monoclinic Se2 Te1 in C2, No. 5
functional: r²SCAN+rVV10
density ρ: 5.48 g/cm3
energy above the convex hull of competing phases: -5 meV per atom
E_coh: 2.65 eV atom⁻¹

cubic Eu2 H6 Rh1 in Fm3̄m, No. 225
functional: DFT (r2SCAN)
shear modulus G: 29 GPa
E-modulus: 74 GPa